Relaxed structures from a DFT study of an ordered monolayer of the thiol C7H8S (R-SH → RS* + H*, R = benzyl, H* on a surface anion) on bare rutile TiO2(110)

They can include metastable forms, forms that only their symmetry keeps from distorting, and reference structures, such as a clean host or a free molecule. Many lattices were held, and may come from another functional. Learned potentials proposed many of the starting structures, and made any amorphous part.

A slab (14 C, 20 H, 26 O, 2 S and 12 Ti atoms), relaxed in rev-vdW-DF2 with the first 18 atoms held:
74
Lattice="4.7614 3.4867 0 -3.8299 5.23 0 0 0 36" pbc="T T F"
H -3.136 5.734 1
H -0.756 7.477 1
H -0.01 4.998 1.433
H 2.371 6.741 1.433
O -1.346 6.812 1.391
O 1.035 8.555 1.391
O -1.915 2.615 2.001
O 0.466 4.358 2.001
Ti 0 0 3.27
Ti 2.381 1.743 3.27
O 0.441 1.895 3.27
Ti -0.725 3.487 3.27
O 2.821 3.639 3.27
O -1.89 5.078 3.27
Ti 1.656 5.23 3.27
O 0.491 6.821 3.27
O -1.915 2.615 4.538
O 0.466 4.358 4.538
O -3.808 5.208 5.304
O -1.421 6.953 5.314
O 0.049 2.451 6.543
O 2.424 4.19 6.546
Ti -0.25 7.815 6.482
Ti 0.488 4.337 6.556
O -1.449 4.503 6.586
Ti -2.696 6.024 6.595
O 0.92 6.238 6.591
Ti -1.891 2.595 6.69
O 2.38 1.762 7.86
O -3.803 5.23 7.879
O -1.863 2.563 8.574
O 0.51 4.304 8.554
Ti -1.417 6.969 9.646
Ti -0.643 3.487 9.94
O -1.829 5.094 9.918
Ti 1.638 5.153 9.908
O 0.475 6.788 9.933
O 0.498 1.859 10.038
O 2.852 3.593 10.013
Ti -3.772 5.196 10.019
O 0.482 4.354 11.091
O -1.938 2.65 11.186
H 2.312 6.744 11.82
S 1.113 8.403 12.398
H -1.369 5.711 12.515
H 1.276 1.804 12.779
H 2.11 4.445 12.906
C -2.307 5.987 13.04
S 1.456 4.818 14.027
H 2.991 2.4 14.52
C -2.095 5.883 14.54
H -1.352 2.631 14.658
H 3.728 4.377 14.674
H 1.483 7.592 14.89
C 2.991 5.142 14.966
C -1.287 6.856 15.145
C -2.652 4.881 15.342
H 0.733 4.526 16.496
C 2.811 5.12 16.462
C -1.051 6.84 16.519
C -2.419 4.866 16.722
H 0.099 2.244 16.766
H -0.428 7.615 16.971
C 1.612 4.781 17.092
C -0.84 1.964 17.252
H -2.87 4.083 17.337
C -1.625 5.846 17.313
H -1.459 5.841 18.393
C 1.522 4.772 18.488
C -0.921 1.933 18.642
H 0.572 4.515 18.961
H -0.036 2.171 19.239
C 2.636 5.082 19.268
H 2.568 5.063 20.358

A slab (14 C, 20 H, 26 O, 2 S and 12 Ti atoms), relaxed in rev-vdW-DF2 with the first 18 atoms held:
74
Lattice="-6.2106 3.4867 0 -4.7614 -3.4867 0 0 0 36" pbc="T T F"
H -10.278 0.504 1
H -7.898 2.247 1
H -7.152 -0.232 1.433
H -4.771 1.511 1.433
O -8.488 1.582 1.391
O -6.107 3.325 1.391
O -6.676 -0.872 2.001
O -4.296 0.872 2.001
Ti -2.381 -1.743 3.27
O -4.321 -1.591 3.27
O -9.032 -0.152 3.27
Ti -5.486 0 3.27
Ti 0 0 3.27
O -1.94 0.152 3.27
O -6.651 1.591 3.27
Ti -3.105 1.743 3.27
O -6.676 -0.872 4.538
O -4.296 0.872 4.538
O -10.951 -0.011 5.308
O -8.575 1.728 5.299
Ti -9.781 0.855 6.478
O -4.718 -1.032 6.571
O -8.606 -0.732 6.571
O -2.338 0.71 6.559
Ti -4.29 0.876 6.558
O -6.21 1.019 6.574
Ti -7.464 2.545 6.593
Ti -6.658 -0.896 6.696
O -10.958 -0.005 7.844
O -8.561 1.734 7.871
O -6.669 -0.883 8.586
O -4.255 0.874 8.571
Ti -4.753 -3.464 9.632
O -4.316 -1.627 9.922
Ti -5.398 0.021 9.879
O -6.608 1.623 9.943
O -9.065 -0.162 9.999
O -1.882 0.142 9.993
Ti -8.535 1.707 10.025
Ti -3.137 1.696 9.986
O -4.28 0.839 11.112
O -6.647 -0.861 11.173
H -6.604 -0.575 12.136
S -8.577 1.651 12.401
H -6.389 2.674 12.461
H -1.493 0.396 12.574
C -1.15 -0.588 12.946
H -4.846 -1.152 13.904
S -5.637 -0.05 13.985
H -9.883 0.148 14.228
C -0.943 -0.538 14.444
C -10.681 -0.092 14.937
H -7.061 -1.719 14.985
H -2.911 -1.225 15.004
H -7.73 -0.083 15.037
C -6.818 -0.671 15.227
C -1.942 -0.875 15.367
C -10.466 0.048 16.309
H -4.432 0.208 16.374
C -1.711 -0.775 16.742
C -6.423 -0.545 16.683
H -9.509 0.426 16.67
C -5.176 -0.094 17.115
C -0.489 -0.305 17.22
H -8.343 -1.297 17.325
H -2.497 -1.062 17.444
C -7.369 -0.923 17.648
H -0.314 -0.211 18.295
C -4.876 -0.029 18.479
H -3.888 0.31 18.799
C -7.082 -0.836 19.009
C -5.827 -0.392 19.433
H -7.841 -1.12 19.743
H -5.593 -0.331 20.498

A slab (14 C, 20 H, 26 O, 2 S and 12 Ti atoms), relaxed in rev-vdW-DF2 with the first 18 atoms held:
74
Lattice="4.7614 3.4867 0 -3.8299 5.23 0 0 0 36" pbc="T T F"
H -3.136 5.734 1
H -0.756 7.477 1
H -0.01 4.998 1.433
H 2.371 6.741 1.433
O -1.346 6.812 1.391
O 1.035 8.555 1.391
O -1.915 2.615 2.001
O 0.466 4.358 2.001
Ti 0 0 3.27
Ti 2.381 1.743 3.27
O 0.441 1.895 3.27
Ti -0.725 3.487 3.27
O 2.821 3.639 3.27
O -1.89 5.078 3.27
Ti 1.656 5.23 3.27
O 0.491 6.821 3.27
O -1.915 2.615 4.538
O 0.466 4.358 4.538
O -3.802 5.213 5.315
O -1.42 6.96 5.304
O 0.04 2.445 6.55
O 2.427 4.193 6.55
Ti -0.221 7.84 6.485
Ti -1.89 2.6 6.563
O -1.464 4.494 6.583
Ti -2.539 6.142 6.586
O 0.927 6.245 6.585
Ti 0.491 4.343 6.696
O 0 0.008 7.859
O -1.44 6.957 7.879
O -1.879 2.575 8.558
O 0.507 4.317 8.578
Ti 0.939 8.7 9.646
Ti -0.74 3.432 9.923
O -1.914 5.04 9.909
Ti 1.752 5.239 9.942
O 0.466 1.847 10.013
O 2.865 3.614 9.996
O 0.53 6.845 9.965
Ti -1.424 6.93 10
O -1.893 2.618 11.093
O 0.451 4.391 11.191
H 0.053 5.021 11.867
H -2.897 4.924 12.421
S -1.291 6.725 12.395
H 0.143 1.292 12.62
C -2.83 5.903 12.943
S 1.976 5.454 14.023
H 3.636 3.251 14.268
H -0.021 4.143 14.411
C -2.915 5.663 14.44
H 1.467 3.211 14.484
H 1.307 6.516 14.535
C 1.002 4.15 14.83
H -0.907 6.26 14.948
C 4.464 3.435 14.956
C -1.856 5.874 15.326
H -0.32 2.403 16.336
C 4.318 3.163 16.317
C 0.926 4.165 16.34
H 3.363 2.793 16.698
C -1.997 5.602 16.692
H 2.129 5.924 16.674
C 0.172 3.158 16.957
C 1.536 5.134 17.139
C -3.203 5.115 17.189
H -1.157 5.777 17.367
C 0.041 3.113 18.343
H -3.314 4.904 18.256
C 1.384 5.106 18.529
H -0.535 2.306 18.803
C 0.641 4.094 19.137
H 1.851 5.885 19.137
H 0.53 4.068 20.224

A slab (14 C, 20 H, 26 O, 2 S and 12 Ti atoms), relaxed in rev-vdW-DF2 with the first 18 atoms held:
74
Lattice="4.7614 3.4867 0 -3.8299 5.23 0 0 0 36" pbc="T T F"
H -3.136 5.734 1
H -0.756 7.477 1
H -0.01 4.998 1.433
H 2.371 6.741 1.433
O -1.346 6.812 1.391
O 1.035 8.555 1.391
O -1.915 2.615 2.001
O 0.466 4.358 2.001
Ti 0 0 3.27
Ti 2.381 1.743 3.27
O 0.441 1.895 3.27
Ti -0.725 3.487 3.27
O 2.821 3.639 3.27
O -1.89 5.078 3.27
Ti 1.656 5.23 3.27
O 0.491 6.821 3.27
O -1.915 2.615 4.538
O 0.466 4.358 4.538
O -3.808 5.22 5.333
O -1.435 6.968 5.334
Ti -1.907 2.614 6.519
Ti -2.622 6.097 6.537
Ti -0.24 7.842 6.536
O 0.033 2.438 6.569
O 2.436 4.198 6.562
O -1.467 4.518 6.583
O 0.907 6.257 6.576
Ti 0.483 4.347 6.651
O 2.387 1.756 7.909
O -3.814 5.214 7.922
O -1.921 2.624 8.547
O 0.512 4.321 8.568
Ti 2.365 1.774 9.766
Ti -3.78 5.178 9.787
Ti -0.755 3.429 9.867
Ti 1.738 5.253 9.892
O 0.449 1.878 9.974
O 2.847 3.629 10.009
O -1.859 5.09 9.961
O 0.478 6.81 10.006
O -1.879 2.599 11.065
O 0.447 4.398 11.198
H -0.032 5.022 11.783
S -3.714 5.244 12.641
S -1.537 6.83 12.618
H -0.241 7.795 12.609
H 1.737 6.436 12.914
H 0.384 2.964 13.024
H 1.907 3.841 13.331
H -1.741 4.089 13.329
C 1.354 2.909 13.534
C -2.806 3.863 13.48
H 0.436 5.41 14.602
H -0.871 2.041 14.786
C 1.642 7.17 14.938
C 1.179 2.678 15.005
C 0.871 6.076 15.353
C -0.067 2.26 15.493
H 3.181 3.286 15.559
H -1.96 5.379 15.612
C 2.205 2.95 15.92
C -2.575 4.528 15.915
C 0.653 5.821 16.706
C -0.29 2.124 16.862
H 0.061 4.955 17.004
H -1.27 1.806 17.218
C 1.983 2.815 17.291
C -2.793 4.278 17.269
C 1.205 6.666 17.669
C 0.735 2.406 17.766
H 2.79 3.042 17.99
H -2.348 4.94 18.015
H 1.046 6.463 18.733
H 0.561 2.309 18.841

A slab (14 C, 22 H, 39 O, 2 S and 18 Ti atoms), relaxed in rev-vdW-DF2 with the first 27 atoms held:
95
Lattice="-8.5913 1.7433 0 1.4492 -6.9734 0 0 0 36" pbc="T T F"
H -6.449 -4.726 1
H -4.068 -2.983 1
H -1.687 -1.239 1
H -3.322 -5.462 1.433
H -0.941 -3.719 1.433
O -4.658 -3.648 1.391
O -2.277 -1.905 1.391
H -7.152 -0.232 1.433
O -8.488 1.582 1.391
O -0.466 -4.358 2.001
O -6.676 -0.872 2.001
O -4.296 0.872 2.001
O -5.202 -5.382 3.27
Ti -1.656 -5.23 3.27
O -2.821 -3.639 3.27
Ti -4.761 -3.487 3.27
Ti 0.725 -3.487 3.27
O -6.701 -3.335 3.27
O -0.441 -1.895 3.27
Ti -2.381 -1.743 3.27
O -4.321 -1.591 3.27
Ti -5.486 0 3.27
Ti 0 0 3.27
O -1.94 0.152 3.27
O -0.466 -4.358 4.538
O -6.676 -0.872 4.538
O -4.296 0.872 4.538
O -4.718 -3.476 5.314
O -2.378 -1.769 5.323
O -8.573 1.729 5.297
Ti -5.917 -4.336 6.421
O -0.889 -6.27 6.547
Ti -1.214 -0.916 6.511
O -2.399 -4.214 6.581
O -7.092 -2.779 6.553
O -0.011 -2.465 6.565
O -4.719 -1.035 6.574
Ti -6.664 -0.869 6.615
Ti -4.285 0.865 6.619
O -6.221 1.025 6.556
Ti -0.45 -4.377 6.678
Ti -3.52 -2.603 6.654
O -7.12 -5.227 7.82
O -4.755 -3.512 7.897
O -2.352 -1.737 7.891
O -6.657 -0.869 8.543
O -2.825 -6.096 8.564
O -0.455 -4.393 8.556
Ti -8.573 1.734 9.597
Ti -4.758 -3.491 9.773
Ti -1.697 -5.301 9.927
O -6.717 -3.37 9.901
O -0.398 -1.872 9.881
Ti -7.788 -1.709 9.89
O -4.303 -1.628 9.942
O -5.236 -5.377 9.997
O -2.838 -3.642 10.006
Ti -2.351 -1.751 9.995
Ti -5.48 -0.008 10.014
O -1.874 0.148 10.012
O -6.664 -0.912 11.101
O -4.266 0.846 11.115
O -0.481 -4.298 11.18
H -0.936 -3.627 11.775
H -0.936 0.177 12.333
S -2.177 -1.922 12.39
S -5.261 -3.416 12.512
H -4.629 -2.222 12.68
H -3.384 -4.925 12.875
C -1.159 -0.572 13.11
H -5.606 -0.127 13.317
H -0.211 -1.028 13.444
H 0.004 -4.891 13.534
C -4.082 -4.406 13.546
H -3.523 -3.662 14.129
C -6.173 0.223 14.183
C -0.475 -5.478 14.322
C -1.878 0.098 14.255
C -4.803 -5.375 14.435
H -6.754 -1.759 14.809
C -6.814 -0.689 15.025
H -2.466 -1.738 15.232
C -2.492 -0.645 15.274
C -1.125 -4.838 15.381
H -1.153 -3.746 15.41
C -5.538 -4.925 15.542
H -5.613 -3.85 15.739
C -7.532 -0.232 16.133
C -3.144 -0.009 16.329
C -1.741 -5.586 16.385
C -7.62 1.14 16.388
H -8.027 -0.945 16.796
H -3.631 -0.604 17.105
H -2.268 -5.087 17.202
H -8.194 1.503 17.244

A slab (14 C, 22 H, 39 O, 2 S and 18 Ti atoms), relaxed in rev-vdW-DF2 with the first 27 atoms held:
95
Lattice="7.142 5.2301 0 -3.8299 5.23 0 0 0 36" pbc="T T F"
H -3.136 5.734 1
H -0.756 7.477 1
H 1.625 9.221 1
H -0.01 4.998 1.433
H 2.371 6.741 1.433
O -1.346 6.812 1.391
H 4.751 8.485 1.433
O 1.035 8.555 1.391
O 3.415 10.299 1.391
O -1.915 2.615 2.001
O 0.466 4.358 2.001
O 2.846 6.102 2.001
Ti 0 0 3.27
Ti 2.381 1.743 3.27
O 0.441 1.895 3.27
Ti -0.725 3.487 3.27
Ti 4.761 3.487 3.27
O 2.821 3.639 3.27
O -1.89 5.078 3.27
Ti 1.656 5.23 3.27
O 5.202 5.382 3.27
O 0.491 6.821 3.27
Ti 4.037 6.973 3.27
O 2.871 8.565 3.27
O -1.915 2.615 4.538
O 0.466 4.358 4.538
O 2.846 6.102 4.538
O -1.409 6.957 5.294
O 0.975 8.706 5.317
O 3.321 10.424 5.306
Ti -2.63 6.072 6.4
O 0.046 2.44 6.536
O 2.427 4.188 6.53
Ti -0.168 7.869 6.543
Ti 0.489 4.328 6.605
O -1.45 4.506 6.583
O 4.81 5.934 6.557
Ti 2.868 6.079 6.597
O 0.921 6.232 6.585
O 3.304 7.981 6.59
Ti -1.899 2.6 6.677
Ti 2.106 9.546 6.66
O 2.374 1.757 7.826
O -3.798 5.234 7.882
O 0.935 8.705 7.874
O -1.882 2.585 8.573
O 0.524 4.281 8.559
O 2.889 6.043 8.553
Ti -1.413 6.949 9.599
Ti -3.803 5.2 9.744
Ti -0.619 3.504 9.902
O -1.845 5.066 9.888
O 0.482 6.772 9.898
Ti 3.99 6.888 9.875
O 0.504 1.85 9.984
Ti 1.673 5.209 10.009
O 5.258 5.352 9.992
O 2.908 8.553 9.959
O 2.864 3.56 10.056
Ti 0.946 8.678 10.176
O 0.478 4.322 11.122
O 2.871 6.095 11.094
O -1.895 2.597 11.212
H 5.576 7.266 11.943
H -1.272 5.939 12.003
S -3.57 5.318 12.51
S 1.15 8.47 12.494
H 1.536 2.079 12.592
H 4.109 9.306 12.599
H 2.926 4.539 12.758
C -2.003 6.258 12.764
H 0.332 5.037 13.378
H 3.361 6.791 13.364
C 3.639 4.082 13.455
H 3.146 3.274 14.019
C -1.416 6.055 14.133
C 3.99 6.47 14.199
C -0.183 5.403 14.272
C 4.22 5.1 14.395
H 4.328 8.478 14.935
C 4.526 7.412 15.084
H 0.787 1.803 15.171
C 1.755 1.303 15.275
C 4.992 4.689 15.492
C 0.39 5.243 15.536
H 1.362 4.752 15.634
H 1.347 8.851 15.65
C 5.3 6.994 16.169
C 5.529 5.629 16.372
C -1.505 6.367 16.536
C -0.269 5.724 16.669
H -1.423 2.504 16.856
H 6.131 5.294 17.22
H 1.807 1.517 17.42
H 0.182 5.605 17.657

A slab (14 C, 22 H, 39 O, 2 S and 18 Ti atoms), relaxed in rev-vdW-DF2 with the first 27 atoms held:
95
Lattice="7.142 5.2301 0 -3.8299 5.23 0 0 0 36" pbc="T T F"
H -3.136 5.734 1
H -0.756 7.477 1
H 1.625 9.221 1
H -0.01 4.998 1.433
H 2.371 6.741 1.433
O -1.346 6.812 1.391
H 4.751 8.485 1.433
O 1.035 8.555 1.391
O 3.415 10.299 1.391
O -1.915 2.615 2.001
O 0.466 4.358 2.001
O 2.846 6.102 2.001
Ti 0 0 3.27
Ti 2.381 1.743 3.27
O 0.441 1.895 3.27
Ti -0.725 3.487 3.27
Ti 4.761 3.487 3.27
O 2.821 3.639 3.27
O -1.89 5.078 3.27
Ti 1.656 5.23 3.27
O 5.202 5.382 3.27
O 0.491 6.821 3.27
Ti 4.037 6.973 3.27
O 2.871 8.565 3.27
O -1.915 2.615 4.538
O 0.466 4.358 4.538
O 2.846 6.102 4.538
O -3.793 5.235 5.3
O -1.432 6.965 5.32
O 0.932 8.695 5.302
Ti 2.14 9.582 6.38
O 0.031 2.449 6.577
Ti -1.914 2.617 6.612
O 2.42 4.194 6.57
Ti 0.477 4.354 6.633
O -1.465 4.505 6.568
O 4.816 5.941 6.559
Ti -2.571 6.145 6.601
O 0.923 6.252 6.585
Ti -0.294 7.791 6.596
O 3.292 7.994 6.561
Ti 2.868 6.084 6.693
O -1.435 6.965 7.872
O 0.959 8.734 7.852
O 3.325 10.424 7.856
O 0.473 4.361 8.568
O 2.884 6.082 8.578
O 5.211 7.858 8.567
Ti -3.81 5.22 9.644
Ti 0.936 8.71 9.64
Ti 1.597 5.197 9.942
Ti 4.114 7.012 9.939
O 0.422 1.85 9.956
Ti -0.706 3.462 10.009
O 2.873 3.625 10.009
O 5.246 5.353 10.005
O 0.529 6.854 9.959
O 2.848 8.586 10.027
O -1.922 5.102 10.071
Ti -1.442 6.975 10.215
O 0.484 4.359 11.113
O 5.222 7.839 11.127
O 2.867 6.088 11.186
H 2.717 6.496 12.096
S 2.396 1.996 12.514
H 5.791 5.791 12.636
H -1.295 4.805 12.661
H 4.844 3.569 12.963
H 3.72 8.501 13.159
H 1.023 4.639 13.439
C -1.531 5.595 13.384
H -0.695 2.745 13.587
H -2.571 5.492 13.729
C 5.871 5.905 13.723
S 2.96 7.638 13.878
C 1.46 8.704 13.965
C -0.917 1.915 14.26
C 0.716 5.061 14.401
C -0.576 5.588 14.544
C 5.602 4.814 14.56
H 0.759 8.123 14.584
H 2.604 4.639 15.36
C 1.6 5.056 15.482
C -0.843 2.082 15.645
C -0.965 6.118 15.783
C 5.677 4.989 15.949
H -1.974 6.526 15.9
H -0.574 3.055 16.063
C 6.017 6.232 16.487
H 5.476 4.139 16.608
C 1.21 5.593 16.711
C -0.076 6.123 16.86
H 1.909 5.598 17.552
H 6.07 6.359 17.571
H -0.391 6.537 17.822

A slab (14 C, 22 H, 39 O, 2 S and 18 Ti atoms), relaxed in rev-vdW-DF2 with the first 27 atoms held:
95
Lattice="7.142 5.2301 0 -3.8299 5.23 0 0 0 36" pbc="T T F"
H -3.136 5.734 1
H -0.756 7.477 1
H 1.625 9.221 1
H -0.01 4.998 1.433
H 2.371 6.741 1.433
O -1.346 6.812 1.391
H 4.751 8.485 1.433
O 1.035 8.555 1.391
O 3.415 10.299 1.391
O -1.915 2.615 2.001
O 0.466 4.358 2.001
O 2.846 6.102 2.001
Ti 0 0 3.27
Ti 2.381 1.743 3.27
O 0.441 1.895 3.27
Ti -0.725 3.487 3.27
Ti 4.761 3.487 3.27
O 2.821 3.639 3.27
O -1.89 5.078 3.27
Ti 1.656 5.23 3.27
O 5.202 5.382 3.27
O 0.491 6.821 3.27
Ti 4.037 6.973 3.27
O 2.871 8.565 3.27
O -1.915 2.615 4.538
O 0.466 4.358 4.538
O 2.846 6.102 4.538
O -3.799 5.243 5.323
O -1.457 6.96 5.318
O 0.948 8.72 5.299
Ti -0.266 7.833 6.427
O 0.91 6.253 6.543
O 3.293 7.998 6.546
Ti 2.181 9.628 6.514
O 0.045 2.46 6.582
O 2.423 4.198 6.572
Ti 0.472 4.358 6.619
O -1.461 4.517 6.564
O 4.793 5.937 6.573
Ti 2.85 6.108 6.613
Ti -1.908 2.618 6.682
Ti -2.652 6.084 6.652
O 0.96 8.677 7.823
O -1.413 6.964 7.907
O 3.317 10.45 7.888
O 2.823 6.145 8.548
O -1.924 2.653 8.561
O 0.456 4.378 8.557
Ti 0.939 8.721 9.599
Ti -1.419 6.959 9.785
Ti -0.665 3.547 9.919
O 2.871 3.646 9.894
O 5.173 5.362 9.852
Ti 3.958 6.957 9.908
O 0.477 1.901 9.964
O -1.9 5.099 10.012
Ti 1.678 5.223 10.005
Ti 7.113 5.257 9.991
O 0.5 6.868 10.015
O 2.846 8.592 9.998
O 0.491 4.332 11.104
O 2.88 6.096 11.112
O 5.256 7.797 11.173
H 5.698 7.136 11.796
H 4.616 4.429 12.046
S 6.801 5.4 12.392
S 2.482 2.181 12.539
H 1.996 8.452 12.649
H 0.491 5.842 12.744
C 5.424 4.243 12.778
H 1.376 1.513 12.971
H -0.283 3.69 13.306
H 3.118 5.497 13.468
C -0.114 6.385 13.479
H 0.509 7.129 14
C -0.744 4.065 14.222
C 4.885 4.467 14.162
C 3.665 5.135 14.345
C -0.754 5.446 14.46
H -1.287 2.105 14.953
C -1.306 3.182 15.147
H 2.721 8.728 15.143
C 1.76 9.233 15.282
C 3.148 5.318 15.629
C -1.344 5.936 15.636
H 2.185 5.82 15.762
H -1.357 7.014 15.827
C -1.889 3.676 16.316
C 5.076 4.194 16.565
C -1.911 5.054 16.556
C 3.851 4.847 16.741
H 4.815 8.213 17.039
H 1.802 9.058 17.431
H -2.37 5.445 17.468
H 3.443 4.984 17.745

A slab (7 C, 12 H, 26 O, 1 S and 12 Ti atoms), relaxed in rev-vdW-DF2 with the first 18 atoms held:
58
Lattice="-6.2106 3.4867 0 -4.7614 -3.4867 0 0 0 36" pbc="T T F"
H -10.278 0.504 1
H -7.898 2.247 1
H -7.152 -0.232 1.433
H -4.771 1.511 1.433
O -8.488 1.582 1.391
O -6.107 3.325 1.391
O -6.676 -0.872 2.001
O -4.296 0.872 2.001
Ti -2.381 -1.743 3.27
O -4.321 -1.591 3.27
O -9.032 -0.152 3.27
Ti -5.486 0 3.27
Ti 0 0 3.27
O -1.94 0.152 3.27
O -6.651 1.591 3.27
Ti -3.105 1.743 3.27
O -6.676 -0.872 4.538
O -4.296 0.872 4.538
O -10.961 0.001 5.315
O -8.583 1.741 5.304
Ti -9.784 0.863 6.483
O -6.228 1.025 6.549
O -4.728 -1.032 6.578
Ti -6.662 -0.882 6.572
O -8.604 -0.716 6.558
O -2.336 0.721 6.577
Ti -7.461 2.56 6.583
Ti -4.298 0.884 6.687
O -8.567 1.748 7.883
O -6.179 3.462 7.854
O -6.68 -0.829 8.559
O -4.315 0.901 8.569
Ti -10.944 -0.001 9.642
Ti -7.826 -1.689 9.924
O -4.331 -1.62 9.95
Ti -5.546 -0.014 9.945
O -1.892 0.178 9.893
Ti -2.385 -1.699 9.978
O -9.059 -0.145 9.988
O -6.635 1.644 10.045
O -6.665 -0.887 11.093
O -4.24 0.823 11.186
H -3.781 0.164 11.813
H -0.702 0.002 12.273
S -2.631 -1.473 12.371
C -1.184 -0.606 13.066
H -7.281 0.11 13.305
H -1.597 0.13 13.778
C -6.453 0.616 13.805
C -6.369 2.01 13.765
H -9.967 0.246 14.371
C -5.291 2.642 14.404
H -5.547 -1.224 14.471
C -5.472 -0.133 14.46
C -4.401 0.5 15.09
C -4.314 1.895 15.061
H -8.243 -1.081 15.551
H -3.638 -0.09 15.606

A slab (7 C, 12 H, 26 O, 1 S and 12 Ti atoms), relaxed in rev-vdW-DF2 with the first 18 atoms held:
58
Lattice="4.7614 3.4867 0 -3.8299 5.23 0 0 0 36" pbc="T T F"
H -3.136 5.734 1
H -0.756 7.477 1
H -0.01 4.998 1.433
H 2.371 6.741 1.433
O -1.346 6.812 1.391
O 1.035 8.555 1.391
O -1.915 2.615 2.001
O 0.466 4.358 2.001
Ti 0 0 3.27
Ti 2.381 1.743 3.27
O 0.441 1.895 3.27
Ti -0.725 3.487 3.27
O 2.821 3.639 3.27
O -1.89 5.078 3.27
Ti 1.656 5.23 3.27
O 0.491 6.821 3.27
O -1.915 2.615 4.538
O 0.466 4.358 4.538
O -3.799 5.207 5.317
O -1.415 6.955 5.307
O 0.044 2.441 6.541
O 2.428 4.186 6.545
Ti -0.214 7.835 6.484
Ti -1.885 2.591 6.569
O -1.463 4.489 6.588
Ti -2.534 6.136 6.585
O 0.93 6.242 6.594
Ti 0.492 4.336 6.695
O -0.002 0.017 7.859
O -1.442 6.954 7.885
O -1.863 2.553 8.557
O 0.51 4.298 8.575
Ti 0.944 8.688 9.645
Ti -0.747 3.415 9.947
O -1.91 5.03 9.905
Ti 1.739 5.223 9.928
O 0.535 6.832 9.929
O 2.869 3.603 10.008
Ti -1.427 6.928 9.987
O 0.471 1.833 10.051
O 2.841 6.104 11.092
O 0.451 4.388 11.191
H -0.017 5.059 11.806
H -3.157 5.32 12.314
S -1.129 6.684 12.38
H 3.273 4.187 12.998
C -2.605 5.863 13.102
C 3.678 4.921 13.7
H -2.199 5.088 13.773
C 0.303 1.559 13.853
H 1.723 5.614 14.295
C 2.802 5.719 14.44
C 0.801 2.51 14.756
H 1.881 2.634 14.872
C -1.455 3.167 15.346
C -0.071 3.307 15.497
H -2.137 3.789 15.933
H 0.332 4.041 16.199

A slab (7 C, 12 H, 26 O, 1 S and 12 Ti atoms), relaxed in rev-vdW-DF2 with the first 18 atoms held:
58
Lattice="-6.2106 3.4867 0 -4.7614 -3.4867 0 0 0 36" pbc="T T F"
H -10.278 0.504 1
H -7.898 2.247 1
H -7.152 -0.232 1.433
H -4.771 1.511 1.433
O -8.488 1.582 1.391
O -6.107 3.325 1.391
O -6.676 -0.872 2.001
O -4.296 0.872 2.001
Ti -2.381 -1.743 3.27
O -4.321 -1.591 3.27
O -9.032 -0.152 3.27
Ti -5.486 0 3.27
Ti 0 0 3.27
O -1.94 0.152 3.27
O -6.651 1.591 3.27
Ti -3.105 1.743 3.27
O -6.676 -0.872 4.538
O -4.296 0.872 4.538
O -10.963 -0.003 5.306
O -8.58 1.744 5.318
Ti -7.398 2.603 6.487
O -4.717 -1.022 6.578
O -8.608 -0.72 6.553
O -2.347 0.712 6.579
Ti -9.841 0.818 6.583
Ti -4.278 0.861 6.572
O -6.222 1.028 6.56
Ti -6.678 -0.861 6.692
O -10.947 0.004 7.886
O -8.559 1.718 7.856
O -6.694 -0.839 8.572
O -4.296 0.908 8.565
Ti -8.562 1.743 9.644
O -4.268 -1.568 9.906
Ti -5.44 0.054 9.926
Ti -4.761 -3.445 9.986
O -1.948 0.121 9.954
O -6.677 1.595 9.998
Ti -3.165 1.726 9.956
O -9.013 -0.1 10.051
O -4.288 0.865 11.105
O -6.608 -0.938 11.179
H -6.149 -1.598 11.808
H -2.984 -1.885 12.327
S -5.023 -3.233 12.383
C -3.55 -2.418 13.112
H -7.051 1.082 13.137
H -3.947 -1.634 13.779
C -7.464 0.311 13.793
C -8.851 0.14 13.878
C -6.601 -0.494 14.539
H -5.523 -0.333 14.459
C -9.358 -0.854 14.726
H -5.677 2.484 14.799
C -7.111 -1.49 15.373
C -3.733 1.822 15.465
H -6.436 -2.129 15.947
H -4.145 1.052 16.122
